[DFT-r2SCAN] SiO2 [I-4], (110) surface, 18.8 Å film: ionization energy = 8.45 eV [expt.: SiO2 (amorphous): ionisation energy 9.4 eV]
[AM05] ilmenite-type SnMnO3 [R-3], neutral vacancy on the Sn sublattice, 40-atom simulation cell: total spin moment m_s of the cell = 1.929 Bohr magnetons, largest on-site spin moment = 4.445 Bohr magnetons
[MACE-MPA-0 (machine-learned potential)] AlGa2N2As [P3m1], C-on-N substitution (next to 4 Ga), site fraction 1/8: ΔE_sub = 1.71 eV
[DFT-PBE] In5Al3N8 [Cm]: mean In–neighbor distance (4 nearest neighbors) = 2.175 Å, mean Al–neighbor distance (4 nearest neighbors) = 1.932 Å